the (001) MgIr3Ge2 surface (Pnma, #62) was studied in r2SCAN meta-GGA, where its surface formation energy equals 1.38 J/m2.
Within r²SCAN, with faces that a learned potential relaxed and DFT didn't, K3PO4 (P213, #198) is found to have a formation energy of a 5 nm nanoparticle from MLIP-relaxed slabs (no DFT relaxation) of -2.314 eV/atom.
Within r2SCAN meta-GGA, Ti5O9 (Cm, #8) is found to have an E_hull (compound itself excluded from the hull) of 49 meV per atom.
Within DFT (PBEsol), TiTaW3Cd (P4/nmm, #129) is found to have a bulk modulus of 178 GPa.
Within r²SCAN+rVV10, Rb5CuSb2 (R-3m) is found to have a mass per unit volume of 3.91 g/cm³, an E_hull (compound itself excluded from the hull) of -5 meV per atom and an atomisation energy per atom of 2.19 eV/atom.
rock-salt AlN was studied in r²SCAN+rVV10, where its m*_DOS,e equals 0.88 m₀, its DOS effective mass md* for holes equals 3.10 m₀, its minimum energy separation to the next conduction band for states near the CBM equals 0.34 eV, its m*e along the lightest axis equals 0.43 m₀, its electron effective mass in the heaviest direction equals 0.43 m₀ and its energy separation between the CBM and the opposite-spin conduction band edge equals 0.00 eV.
Zr2Ta2SnC3Sb (P3m1, #156) was studied in r²SCAN+rVV10, where its formation energy per atom equals -0.66 eV/atom.
Within r²SCAN, against HSE06's band edges, interstitial F in kyanite-type Al2GeO5 (P-1, #2) is found to have an energy of the defect's acceptor level (E_VBM = 0) of 2.52 eV.